{"compound": "(2×2) phase of fcc-site O on Ir(111) at 1/4 ML coverage", "system": "Cl atom (bonded to Mo, and to Ir of the surface; Cl-Mo 2.64 Å, Cl-surface Ir 2.43 Å) of intact adsorbed MoOCl4, θ = 0.98 nm⁻²", "method": "r2SCAN ΔSCF on r2SCAN+rVV10 geometries", "remark": "its lab check passed, but had no case like this; at best metastable, as a reacted form is lower", "core-level Cl 2p3/2 binding energy (from the Fermi level, calibrated to one measured line) [eV]": 197.81}
{"compound": "OH-terminated m-HfO2(001) (7.6 bridging OH nm⁻²)", "system": "Cl atom (bonded to Mo, and to Hf of the surface; accepting an H bond from O) of intact adsorbed MoO2Cl2, θ = 0.95 nm⁻²", "method": "HSE06 ΔSCF on r2SCAN+rVV10 geometries", "remark": "its lab check passed, but had no case like this", "core-level Cl 2p3/2 binding energy (from the vacuum level of the adsorbate-free surface, calibrated to one measured line) [eV]": 203.56}